Compound; Symmetry; Functional; Remark; net magnetization [μ_B/atom]
orthorhombic ZnBaTe2O7; Ama2; HSE06+D3; -; 0.00
cubic SmPt3Se4 (samarium platinum selenide); Pm-3n; r²SCAN; 4f moments left out; 0.00
FeCoNi3; Cm; r²SCAN; -; 1.38
monoclinic CsCuMnF6 (cesium copper manganese fluoride); C2/c; r²SCAN; -; 0.00
cubic HgZn26O27 (mercury zinc oxide); F-43m; HSE; -; 0.00
tetragonal RuIr8 intermetallic; I4/mmm; r²SCAN; -; 0.00
tetragonal BaHfN2 (barium hafnium nitride); P4/nmm; r2SCAN+rVV10; -; 0.00
tetragonal MgIn2SnN4 (magnesium indium tin nitride); I-4; r²SCAN; -; 0.00
rhombohedral WTi12Zr3Ba16O48; R3m; r2SCANh; the magnetic order is undecided; 0.03
Na2CdTe2; Ibam; r2SCAN+rVV10; -; 0.00
rhombohedral Zr5BN4; R-3m; r²SCAN; -; 0.00
orthorhombic SrAl2S4 (strontium aluminum sulfide); Fddd; HSE; -; 0.00
monoclinic YSbSe3; P2_1/m; r2SCAN+D4; -; 0.00
Y2NiAl4Ge2; I4/mmm; r²SCAN; -; 0.00
orthorhombic InAsSe3; Cmc2_1; r2SCAN+rVV10; -; 0.00
monoclinic Mo11FeSi24 (molybdenum iron silicide); C2; r²SCAN; -; 0.00
triclinic BeLiBO3; P-1; r2SCAN+rVV10; -; 0.00
hexagonal LaPrAl intermetallic; P6_3/mmc; r²SCAN; 4f moments left out; 0.00
Pb2PtO6; Pnnm; r²SCAN; -; 0.00
NbS5; Cmcm; r2SCAN+rVV10; -; 0.00
cubic La3Bi5O12 (lanthanum bismuth oxide); I-43m; HSE; -; 0.00
CaSn7Nb8O28; C2; r2SCANh; -; 0.00
orthorhombic Zr2ZnAl3 intermetallic; Cmmm; r²SCAN; -; 0.00
Sc5CO5; C2/m; r²SCAN; -; 0.00